Computed values

pristine cobalt (0001) substrate, C atom (bonded to O and Mo, and to 3 Co of the surface; one of 2 alike) of intact adsorbed Mo(CO)6, adsorbed at an areal density of 1.19/nm² by r2SCAN on r2SCAN+rVV10 geometries (remark: at best metastable, as a reacted form is lower) -> net Bader charge of the carbon atom in the ground state 0.38 e, atoms-in-molecules (AIM) charge on C with the core vacancy present and its charge counted -0.31 e, C atomic spin moment (ground state) -0.08 μ_B, on-site spin magnetic moment μs of C (XPS final state, with core hole) -0.14 μ_B, gain in QTAIM electron population of the adsorbate due to the core hole (exaggerates the charge transfer) 1.11
4H-SiC, N-for-C substitution paired with a C monovacancy, 4H polytype, charge -1, on the C site with 4 Si at 1.89 Å and the C site with 4 Si at 1.88 to 1.90 Å, atom: C with 4 Si at 1.84 to 1.89 Å, 3.2 Å from the defect by r²SCAN -> net Bader charge on C in the ground state -2.76 e, defect-induced change in the Bader charge on carbon -0.03 e
gaseous chloromethane (CH3Cl), C atom (bonded to 3 H and Cl), in the isolated-molecule limit by r2SCAN on r2SCAN+rVV10 geometries -> net Bader charge of the carbon atom in the ground state 0.15 e, atoms-in-molecules (AIM) charge on C with the core vacancy present and its charge counted -0.89 e
pristine (0001) facet of β-phase Si3N4, C atom (in C3H9Si; bonded to 3 H and Si; C-Si 1.86 Å) of the adsorbed product of the step SiMe3(NMe2) → SiMe3* + NMe2*, adsorbed at an areal density of 0.67/nm² by r2SCAN on r2SCAN+rVV10 geometries (remark: the surface is metastable, as it has a lower form; the product may have lower forms) -> net Bader charge of the carbon atom in the ground state -0.77 e, atoms-in-molecules (AIM) charge on C with the core vacancy present and its charge counted -1.41 e, gain in QTAIM electron population of the adsorbate due to the core hole (exaggerates the charge transfer) 0.16
amorphous SiO2 with 4.1 Si-CH3 per nm², C atom (in C5H10O2; bonded to 3 H and C; one of 3 alike) of reacted tBuCOOH (turned into C6H13O2 (with CH3 from the slab, on Si)), coverage 0.69 per nm² by r2SCAN on r2SCAN+rVV10 geometries (remark: one small patch, and a learned potential made the glass; other products may be lower) -> net Bader charge of the carbon atom in the ground state -0.01 e, atoms-in-molecules (AIM) charge on C with the core vacancy present and its charge counted -1.12 e, gain in QTAIM electron population of the adsorbate due to the core hole (exaggerates the charge transfer) 0.14, difference between the highest and lowest initial-state C 1s shifts of like atoms 0.07 eV
amorphous Al2O3 with 7.2 F atoms/nm², C atom (bonded to O and 2 C; one of 2 alike) of intact adsorbed acetylacetone (enol), adsorbed at an areal density of 0.90/nm² by r2SCAN on r2SCAN+rVV10 geometries (remark: one small patch, and a learned potential made the glass; the surface is metastable, as it has a lower form) -> net Bader charge of the carbon atom in the ground state 0.74 e, difference between the highest and lowest initial-state C 1s shifts of like atoms 0.09 eV
clean TiN(100) surface, C atom (bonded to 2 H and 2 C; one of 2 alike) of intact adsorbed BuOH, adsorbed at an areal density of 0.86/nm² by r2SCAN on r2SCAN+rVV10 geometries (remark: the hole is probably overscreened in this small cell) -> atoms-in-molecules (AIM) charge on C with the core vacancy present and its charge counted -1.08 e, gain in QTAIM electron population of the adsorbate due to the core hole (exaggerates the charge transfer) 0.52
bare Ge(100), with buckled dimers (p(2×2)), C atom (bonded to O and 2 C, and to Ge of the surface) of intact adsorbed acetylacetone (enol), coverage 0.78 per nm² by r2SCAN on r2SCAN+rVV10 geometries -> net Bader charge of the carbon atom in the ground state 0.26 e, atoms-in-molecules (AIM) charge on C with the core vacancy present and its charge counted -0.67 e, gain in QTAIM electron population of the adsorbate due to the core hole (exaggerates the charge transfer) 0.59
Ir(111) surface with a 1/4 ML (2×2) oxygen overlayer in fcc hollow sites, C atom (bonded to 3 H and S) of intact adsorbed MeSH, adsorbed at an areal density of 0.98/nm² by r2SCAN on r2SCAN+rVV10 geometries -> net Bader charge of the carbon atom in the ground state -0.18 e, atoms-in-molecules (AIM) charge on C with the core vacancy present and its charge counted -1.15 e, gain in QTAIM electron population of the adsorbate due to the core hole (exaggerates the charge transfer) 0.50
clean C54-TiSi2(001), C atom (in CO; bonded to O, and to 2 Si and Ti of the surface) of reacted CoCp(CO)2 (split into C5H5Co (on Si and Ti), CO (on Ti) and CO (on Si and Ti)), adsorbed at an areal density of 0.64/nm² by r2SCAN on r2SCAN+rVV10 geometries (remark: the thin slab distorts; the surface is metastable, as it has a lower form; other products may be lower) -> net Bader charge of the carbon atom in the ground state -0.70 e, atoms-in-molecules (AIM) charge on C with the core vacancy present and its charge counted -1.10 e, gain in QTAIM electron population of the adsorbate due to the core hole (exaggerates the charge transfer) 0.97
bare Ru(0001), C atom (in C2H6Al; bonded to 3 H and Al, and to Ru of the surface) of the adsorbed product of the step AlMe3 → AlMe2* + Me*, coverage 0.99 per nm² by r2SCAN on r2SCAN+rVV10 geometries (remark: the product may have lower forms) -> net Bader charge of the carbon atom in the ground state -0.58 e, atoms-in-molecules (AIM) charge on C with the core vacancy present and its charge counted -1.28 e, gain in QTAIM electron population of the adsorbate due to the core hole (exaggerates the charge transfer) 0.64
pristine tungsten (110) substrate, C atom (in C8H10O2Ru; bonded to O and Ru, and to 2 W of the surface) of the adsorbed product of the step Ru(dmbd)(CO)3 → Ru(dmbd)(CO)2* + CO* (dmbd = 2,3-dimethylbutadiene), adsorbed at an areal density of 0.88/nm² by r2SCAN on r2SCAN+rVV10 geometries (remark: the product may have lower forms) -> net Bader charge of the carbon atom in the ground state 0.21 e, atoms-in-molecules (AIM) charge on C with the core vacancy present and its charge counted -0.42 e, gain in QTAIM electron population of the adsorbate due to the core hole (exaggerates the charge transfer) 1.01
pristine platinum (111) substrate, C atom (in C8H10O2Ru; bonded to 3 C and Ru; one of 2 alike) of the adsorbed product of the step Ru(dmbd)(CO)3 → Ru(dmbd)(CO)2* + CO* (dmbd = 2,3-dimethylbutadiene), adsorbed at an areal density of 0.94/nm² by r2SCAN on r2SCAN+rVV10 geometries (remark: the program warned about the relaxation's electronic state; the product may have lower forms) -> net Bader charge of the carbon atom in the ground state -0.12 e, difference between the highest and lowest initial-state C 1s shifts of like atoms 0.09 eV
pristine (010) facet of β-phase Ga2O3, C atom (in C5H7O2; bonded to O and 2 C; one of 2 alike) of reacted acetylacetone (enol) (split into C5H7O2 (on Ga) and H (on O)), adsorbed at an areal density of 0.73/nm² by r2SCAN on r2SCAN+rVV10 geometries (remark: the surface is metastable, as it has a lower form; other products may be lower) -> net Bader charge of the carbon atom in the ground state 0.72 e
Al3 Ni2 (P-3m1, no. 164), C_i diffusion, C adjacent to 2 Al and 2 Ni at the highest saddle for diffusion parallel to the (001) plane by r²SCAN -> Bader charge on C -1.92 e, V_Bader(C) 15.0 Å^3
additional C atom in a-Ta36Si14N50, in one cell, at the most stable site, with nearby atoms Si 1.91, Ta 2.09, Ta 2.25, Ta 2.29, Ta 2.30 Å away by r²SCAN (remark: a learned potential made the glass) -> C Bader charge -1.99 e, approximate partial molar volume of carbon (per atom) 9.4 Å^3, largest displacement of any host atom (here Si) 1.11 angstrom
pristine aluminum (111) substrate, C atom (bonded to 3 H and N; one of 2 alike) of intact adsorbed SiMe3(NMe2), adsorbed at an areal density of 0.91/nm² by r2SCAN on r2SCAN+rVV10 geometries -> net Bader charge of the carbon atom in the ground state 0.26 e
molybdenite (MoS2) (P63/mmc, no. 194), C-for-S substitution paired with a C-for-S substitution, 2H polytype, at the measured lattice, charge 0, atom: C with 1 C at 1.72 Å and 3 Mo at 2.02 to 2.03 Å, part of the defect by r²SCAN -> net Bader charge on C in the ground state -0.79 e
Si(100)-(2×1):Cl with Cl–Si–Si–Cl dimers, C atom (in C7H6O; bonded to 3 C) of reacted benzaldehyde (inserted into a surface Si-Si bond), adsorbed at an areal density of 0.85/nm² by r2SCAN on r2SCAN+rVV10 geometries (remark: other products may be lower) -> net Bader charge of the carbon atom in the ground state -0.05 e, atoms-in-molecules (AIM) charge on C with the core vacancy present and its charge counted -1.22 e, gain in QTAIM electron population of the adsorbate due to the core hole (exaggerates the charge transfer) 0.20
pristine molybdenum (110) substrate, C atom (bonded to 3 H and Si; one of 2 alike) of intact adsorbed SiMe2(NMe2)2, adsorbed at an areal density of 0.89/nm² by r2SCAN on r2SCAN+rVV10 geometries (remark: at best metastable, as a reacted form is lower; the hole is probably overscreened in this small cell) -> atoms-in-molecules (AIM) charge on C with the core vacancy present and its charge counted -1.46 e, gain in QTAIM electron population of the adsorbate due to the core hole (exaggerates the charge transfer) 0.49
gaseous bis(tert-butylamino)silane (SiH2(NHtBu)2), C atom (bonded to N and 3 C; one of 2 alike), in the isolated-molecule limit by r2SCAN on r2SCAN+rVV10 geometries -> net Bader charge of the carbon atom in the ground state 0.46 e, atoms-in-molecules (AIM) charge on C with the core vacancy present and its charge counted -0.67 e
amorphous InGaZnO4 with 6.9 OH groups/nm², C atom (in C3H8AlO2; bonded to H, O and 2 C) of the adsorbed product of the step O-AlMe(OiPr)* + H2O → O-Al(OH)(OiPr)* + CH4 (earlier: AlMe2(OiPr) monomer binds at O-H and loses Me as CH4), adsorbed at an areal density of 0.86/nm² by r2SCAN on r2SCAN+rVV10 geometries (remark: one small patch, and a learned potential made the glass; the surface is metastable, as it has a lower form; the product may have lower forms) -> net Bader charge of the carbon atom in the ground state 0.53 e, atoms-in-molecules (AIM) charge on C with the core vacancy present and its charge counted -0.58 e, gain in QTAIM electron population of the adsorbate due to the core hole (exaggerates the charge transfer) 0.15
clean AlN(10-10) surface, C atom (bonded to 2 O, and to N of the surface) of intact adsorbed CO2, adsorbed at an areal density of 1.08/nm² by r2SCAN on r2SCAN+rVV10 geometries -> net Bader charge of the carbon atom in the ground state 2.04 e
bare Cu(111), C atom (bonded to 3 F and C) of intact adsorbed CF3COOH, coverage 1.14 per nm² by r2SCAN on r2SCAN+rVV10 geometries (remark: a charge-transfer final state, so the main line may lie higher) -> atoms-in-molecules (AIM) charge on C with the core vacancy present and its charge counted 0.86 e, gain in QTAIM electron population of the adsorbate due to the core hole (exaggerates the charge transfer) 0.76